Computed values

Ta5Ge2Si (No. 140) / DFT (r2SCAN) / net magnetization: 0.00 μB per atom
NaCu4Zn5Sn2 (No. 127) / DFT (r2SCAN) / net magnetization: 0.00 μB per atom